[r²SCAN] Cs2ThI6 (Fm-3m), (111) surface, 13.7 Å film: E_surf = 0.05 J/m2